First-principles data

With DFT-r2SCAN, we obtain for ordered Ba0.5Sr0.5Ag2 (space group Immm) a Ba 5p electron count per atom (filled states) of 6.0, a centre of gravity of the occupied Ba 5p states with respect to the Fermi energy of -14.12 eV, an Ag 4d electron count per atom (filled states) of 9.9 and a centre of gravity of the occupied Ag 4d states with respect to the Fermi energy of -4.93 eV.
Calculations on GaAuTe4 (space group C2/m) with r2SCAN+rVV10 yield a reflectivity at 450 nm of 65 %, a reflectivity at 550 nm of 68 %, a reflectivity at 633 nm of 67 % and a reflectivity at 650 nm of 67 %.
Calculations on Ba4ScPu3O12 (space group C2/m) with r2SCAN+U yield a theoretical energy band gap of 1.17 eV.
Calculations on Y5Si4 (space group P2_1/c) with DFT-r2SCAN yield a stiffness coefficient c44 of 39.9 GPa, a stiffness coefficient c55 of 28.6 GPa, a stiffness coefficient c66 of 56.1 GPa, a stiffness coefficient c15 of 11.9 GPa, a stiffness coefficient c25 of 0.6 GPa and a stiffness coefficient c35 of 16.9 GPa.
Calculations on BPSe4 (space group P222) with r2SCAN+rVV10 shifted to the HSE06 gap yield a theoretical absorption onset relative to the band gap of 0.31 eV, an E_onset (direct absorption, α = 10/μm) of 2.71 eV, an α_direct at λ = 589 nm of 0.00 per μm and an ideal solar conversion efficiency of a 0.5 micron thick PV cell without phonon-assisted absorption of 13.4 %.
With r2SCAN+rVV10, we obtain for ZnErRbTe3 (space group Cmcm) a V/N of 33.3 Å³ per atom.
Calculations on Tl3NaRb2Br6 (space group C2/m) with r2SCAN+rVV10 yield a hole eff. mass (13° from [101]) of 1.4 m_e, a b-axis hole effective mass of 4.7 m_e and a hole eff. mass (13° from [10−1]) of 4.8 m_e.
Calculations on GaCo8Sc3 (space group R3m) with DFT-r2SCAN yield a NN Co–Co separation of 2.39 Å, a shortest Sc–Co distance of 2.74 Å and a shortest Co–Ga distance of 2.75 Å.
Calculations on LuNaCl4 (space group Pbcn) with r2SCAN+rVV10 shifted to the HSE06 gap yield a RI at 589 nm (along a) of 1.73, a refractive index along the b axis at 589 nm of 1.74 and a real part of the refractive index for E ∥ c at 589 nm of 1.73.
With r2SCAN+rVV10, we obtain for In2Hg3Se5S (space group R3) a shortest In–S distance of 2.49 Å, a shortest Hg–Se distance of 2.57 Å and a shortest In–Se distance of 2.59 Å.
With DFT-HSE06, we obtain for PaPdCsSe3 (space group P2_1/m) a theoretical energy band gap of 0.27 eV.
Calculations on Al2Cu4La3 (space group C2/m) with DFT-r2SCAN yield a spectral extent of optical hyperbolicity of 0.00 eV and an avg. Im ε_inter for λ from 800 to 2500 nm of 50.